Calculated properties

Q: What does r²SCAN on r²SCAN+rVV10 geometries give for an N atom (in C9H24N3Zr; bonded to 2 C and Zr; accepting an H bond from O; one of 3 alike) of the adsorbed product of the step O-H* + Zr(NEtMe)4 → O-Zr(NEtMe)3* + HNEtMe on hydroxylated hexagonal La2O3(0001) (10.0 OH/nm²) (coverage 0.83 per nm²) (remark: one of several forms of this termination; the surface is metastable, as it has a lower form; the product may have lower forms; a little less sure, as it converged slowly)?
A: The Bader charge of N with the core hole (hole charge included) is -1.22 e and the extra electrons in the adsorbate's Bader volumes with the core hole relative to the ground state (overestimate of charge transfer) is 0.17.